Computed values

MS-B86bl gives the (010) surface of MgHg2Te3 [Cc] (20.6 Å film) a VBM depth below vacuum of 5.00 eV.
HSE06 predicts that the (0 1 0) surface plane of monoclinic HfTlS2F [P21/m] (7.3 Å thick) has a VBM depth below vacuum of 6.39 eV.
HSE06 gives the (1 1 0) surface plane of triclinic Hg3Cs2Ge2S8 [P-1] (8.0 Å thick) a VBM depth below vacuum of 6.24 eV.
r²SCAN+D3(BJ) predicts that the (001) surface of K2ZnF4 [I4/mmm] (13.0 Å film) has a VBM depth below vacuum of 5.53 eV.